Calculated properties

When an O vacancy with added 2 F near the interface of amorphous HfO2 on amorphous SiO2 (2.7 Å into the amorphous HfO2 from interface 1) is calculated with HISS (remark: one site in one model; includes a wider rearrangement of the stack; involves a charge at which the stack's own anions bond to each other; the same calculation in HSE06 missed its lab check), the ε(+2/0) − E$_{VBM}$, a-HfO$_{2}$ is 1.60 eV.
When O_i near the a-HfO$_{2}$/a-Al$_{2}$O$_{3}$ interface (within amorphous Al$_{2}$O$_{3}$, 0.9 Å off interface 2, attached to 2 O in charge state q = +2, to 2 Al and 2 Hf in charge state q = -2) is calculated with hybrid DFT (HSE06) (remark: one site in one model; a metastable level; includes a wider rearrangement of the stack; the defect moves or rebonds away from this site; not converged with the cell's size; this method missed its lab check), the ε(0/-1) − E$_{VBM}$, a-HfO$_{2}$ is 1.92 eV, the E$_{CBM}$(a-HfO$_{2}$) − ε(0/-1) is 3.64 eV, the ε(0/-1) − E$_{VBM}$, a-Al$_{2}$O$_{3}$ is 1.71 eV, the E$_{CBM}$(a-Al$_{2}$O$_{3}$) − ε(0/-1) is 3.73 eV, the ε(-1/-2) − E$_{VBM}$, a-HfO$_{2}$ is 1.40 eV and the E$_{CBM}$(a-HfO$_{2}$) − ε(-1/-2) is 4.16 eV.